Compound & Symmetry & System & Method & Remark & γ_surf [J/m^2] \\
\hline
strontium nickel germanide (SrNiGe2) & Cmcm & (001) surface plane, 6.3 Å slab & SevenNet-l3i5 (machine-learned potential) & - & 0.71 \\
indium bismuth oxide (InBiO2) & R-3m & (11-20) surface plane, 8.4 Å slab & DFT-HSE06 & doubtful: it includes the strain energy of another functional's geometry & 0.86 \\
K2NiF4-type Ca2SiO4 & I4/mmm & (001) surface plane, 17.4 Å slab & MACE-MPA-0 (machine-learned potential) & - & 0.77 \\
TaAu5 intermetallic & C2/m & (100) surface plane, 6.0 Å slab & HISS & doubtful: it includes the strain energy of another functional's geometry & 0.99 \\
CeRu4Sn6 & I-42m & (001) surface, 9.7 Å film & DFT-PBEsol & - & 1.55 \\
lanthanum yttrium scandium oxide (LaYSc2O6) & Pmn2_1 & (010) surface plane, 11.5 Å slab & DFT-PBEsol & - & 1.20 \\
rubidium lithium chloride (RbLiCl2) & Cmcm & (100) surface plane, 6.1 Å slab & PET-OMat-S+D3(BJ) (machine-learned potential) & - & 0.36 \\
Y3PdAl5 & P-62m & (10-10) surface, 18.1 Å film & SOGGA & doubtful: it includes the strain energy of another functional's geometry & 1.65 \\
NiCaCN & P4/nmm & (100) surface plane, 10.3 Å slab & DFT (LDA) & doubtful: it includes the strain energy of another functional's geometry & 1.72 \\
Mg8SiSn3 & Pm-3m & (111) surface plane, 7.7 Å slab & PET-OMat-S (machine-learned potential) & - & 0.45 \\
magnesium tin antimonide (MgSn2Sb2) & Cmc2_1 & (100) surface plane, 7.1 Å slab & DFT-r2SCAN & - & 0.39 \\
Fe2Al intermetallic & P-3m1 & (0001) surface plane, 7.6 Å slab & DFT (LDA) & - & 3.19 \\
lanthanum tin oxide (LaSnO) & P4/nmm & (100) surface plane, 10.1 Å slab & DFT-HSE06 & doubtful: it includes the strain energy of another functional's geometry & 0.70 \\
ruthenium aluminum phosphide (Ru6Al5P) & Immm & (001) surface plane, 12.5 Å slab & DFT-r2SCAN & - & 2.46 \\
Nb2RhCo intermetallic & P4/mmm & (110) surface plane, 5.9 Å slab & DFT-PBEsol & - & 2.63 \\
YSbS3 & P2_1/m & (010) surface plane, 12.2 Å slab & BLYP & doubtful: it includes the strain energy of another functional's geometry & 0.18 \\
molybdenum nickel arsenide (MoNiAs) & P-62m & (10-10) surface plane, 15.5 Å slab & DFT-HSE06 & doubtful: it includes the strain energy of another functional's geometry & 1.94 \\
FePt8 & I4/mmm & (110) surface, 11.7 Å film & MACE-MPA-0 (machine-learned potential) & - & 1.88 \\
WCr2 intermetallic & P6_3/mmc & (10-10) surface plane, 8.2 Å slab & DFT-r2SCAN & - & 3.42 \\
scandium nickel aluminum silicide (Sc3NiAl3Si2) & P-62m & (10-10) surface plane, 22.7 Å slab & DFT (LDA) & doubtful: it includes the strain energy of another functional's geometry & 1.65 \\
MoNi3 & Pmmn & (001) surface, 4.4 Å film & OFR2 & doubtful: it includes the strain energy of another functional's geometry & 2.29 \\
IrCo2Pt intermetallic & P4/nmm & (100) surface plane, 7.4 Å slab & DFT-HSE06 & doubtful: it includes the strain energy of another functional's geometry & 1.94 \\
Ta3Ru4Al & R-3m & (11-20) surface, 4.4 Å film & DFT-HSE06 & doubtful: it includes the strain energy of another functional's geometry & 2.47 \\
V3CrAl2C2 & P3m1 & (11-20) surface, 7.2 Å film & DFT-PBEsol & - & 3.14 \\
SrGaBi intermetallic & Pnma & (010) surface plane, 9.7 Å slab & DFT-PBEsol & - & 0.64 \\
FePdNi4 intermetallic & C2/m & (100) surface plane, 15.1 Å slab & DFT-PBEsol & - & 2.59 \\
PtAg3 intermetallic & R-3m & (11-20) surface plane, 8.4 Å slab & HISS & doubtful: it includes the strain energy of another functional's geometry & 1.17 \\
Hf2NiP & P21/m & (010) surface, 7.1 Å film & DFT (LDA) & doubtful: it includes the strain energy of another functional's geometry & 2.69 \\
Ta2NbGe2 & P4/mbm & (100) surface, 6.8 Å film & DFT-PBEsol & - & 2.40 \\
PdCo2Ge2 & P4/mbm & (101) surface, 8.8 Å film & PET-OMat-S (machine-learned potential) & - & 1.44 \\
FePdAl2 & P4/mmm & (110) surface, 4.1 Å film & PBEsol+SOC & - & 1.91 \\
BaAgInP2 & C2/m & (001) surface, 9.1 Å film & DFT-r2SCAN & - & 0.35 \\